* hydrogen interstitial in low-density a-InGaZnO$_4$ with a density of 4.75 g cm⁻³, H attached to In at a distance of 1.71 Å, q = -1, no O closer to H than the one at 2.70 Å: r2SCAN (remark: a learned potential made the glass; this method's wavenumbers just missed their lab check) highest harmonic wavenumber of H 1828 cm^-1, Bader net charge on hydrogen -0.31 e
* ZrO2 [P42/nmc], Be on Zr's site, in the growth that favours it most, with chemical potentials relative to the elements of -4.85 eV for Be and -8.96 eV for Zr: r2SCAN with HSE06 band edges (remark: not checked against measurements) E$_{form}$ at the VBM (q = +4) -1.42 eV, E$_{form}$ at the VBM (q = +3) -0.39 eV, E$_{form}$ at the VBM (q = +1) 3.09 eV, E$_{form}$ at the VBM (q = 0) 4.40 eV, E$_{form}$ at the VBM (q = -1) 6.51 eV, E$_{form}$ at the VBM (q = -2) 7.46 eV